First-principles data

a Si vacancy near the interface of SiO2 on 4H-SiC(1-100) (3.7 Å into the 4H-SiC from interface 1, at a site bonded to 4 C) was studied in TASK (remark: one site in one model; the same calculation in HSE06 missed its lab check), where its trap energy ET − EV for the -1/-2 transition, with EV of 4H-SiC equals 1.83 eV and its trap energy ET − EV for the -2/-3 transition, with EV of 4H-SiC equals 2.52 eV.

Within HSE06 hybrid DFT, a near-interface hydrogen interstitial in Al2O3/4H-SiC(0001) (0.4 Å into the amorphous Al2O3 from interface 2, the C face, (000-1), of 4H-SiC against Al2O3, bonded to 1 C at charge +1, bonded to 1 C at charge -1) (remark: one site in one model; one charge is only metastable; includes a wider rearrangement of the stack; the H stays a proton, with its electrons on the stack's own atoms; this method missed its lab check) is found to have a trap energy ET − EV for the 0/-1 transition, with EV of 4H-SiC of -1.43 eV, a 0/-1 transition level below the CBM of 4H-SiC of 4.56 eV, a trap energy ET − EV for the 0/-1 transition, with respect to the a-Al2O3 valence band of 0.98 eV and a CTL (0/-1) depth below the a-Al2O3 CBM of 4.46 eV.